Calculated properties

crystal  symmetry  case  functional  remark  result
cubic AlPt3  -  -  DFT (LDA)  -  average DOS within approximately ±0.4 eV of the Fermi level 0.606 states/eV per atom
Au3Rb2CsSb2  R-3m, #166  -  DFT-HSE06  -  theoretical energy gap 1.7 eV
Zn2Pd4Pt2TaSc7  Cm, #8  close dopant pair  DFT-HSE06  doubtful: it includes the strain energy of another functional's geometry  defect–defect interaction energy (negative if attractive) -0.159 eV
SrBa2S3  -  (100)-oriented film, film thickness ~11 Å, {110}-oriented with respect to the parent cubic axes  DFT-PBEsol  -  electron affinity (EA) 2.1 eV
MoWTa2N4  P3m1, #156  neutral Ta-on-Mo antisite defect (Ta_Mo), 32 atoms per supercell  DFT-r2SCAN  -  average nearest-neighbor outward relaxation at the defect site -0.005 Å; maximum host-atom displacement 0.043 Å
Ga2In2As3Sb  Cm, #8  (010) slab, 10.6 Å thick film  DFT-r2SCAN  -  nearest-neighbor distance averaged over all atoms 2.533 Å; extent of the slab's atomic coordinates along the surface normal 9.645 Å; minimum atomic pair distance r_min 2.444 Å
Au5In2Sb2  P-3m1  (11-20) surface, 6.1 Å film  DFT-r2SCAN  doubtful: the cell's symmetry or starting geometry may have kept it from a lower structure  workfunction 4.7 eV
AlCuCaBa  R3m, #160  In-for-Al substitution (In_Al), site fraction 1/7  DFT (LDA)  -  average DOS within approximately ±0.4 eV of the Fermi level 0.858 states/eV per atom
TaHf3SiGe  Aem2, #39  -  PET-MAD-S 1.6 (machine-learned potential)  -  Hill-averaged shear modulus GH 91.49 GPa; E_VRH 225.2 GPa; Hill-averaged Poisson ratio 0.231; polycrystalline longitudinal elastic wave velocity vl 4.572 km/s; isotropic aggregate VS 2.705 km/s; Debye temperature ΘD from the average sound velocity 339.9 K
InPd2Ti2  P4/mbm, #127  (100) slab, 7.4 Å thick film  DFT-PBEsol  -  E_surf 1.9 J m-2
Sr2H3B5O11  C2  neutral H vacancy (2-fold site), 42-atom cell, from the pure elements  DFT-PBEsol  -  formation enthalpy 3.3 eV
TiSi3O8  P3, #143  neutral O monovacancy (V_O) (site 1 of 4), 36 atoms per supercell  DFT-PBEsol  -  theoretical maximum gap around the Fermi energy 3.954 eV; theoretical HOMO-LUMO energy gap ΔEHL 3.954 eV
Ta2Sr3O7  I4/mmm, #139  Bi-for-Ta substitution (Bi_Ta), site fraction 1/4  DFT-r2SCAN  -  unit cell dimension a 4.097 Å; c 21.08 Å; mean dopant–neighbour distance over the 6 closest atoms 2.305 Å; ΔV_atom/V_atom 5.777 %
monoclinic VNa3F6  -  Mg-for-vanadium substitution (Mg_V), site fraction 1/4  r2SCAN+D3(BJ)  -  net spin magnetization integrated over the cell 5 μ_B; largest atomic spin magnetic moment 1.431 μ_B
Nb2ScLuSi2  P4mm, #99  -  DFT-HSE06  -  theoretical energy gap 0.0 eV
InCuCa  P31m, #157  neutral Cu-on-In antisite defect (Cu_In), 27-atom simulation cell, with respect to the elemental phases  r2SCAN+SOC  -  formation enthalpy 1.2 eV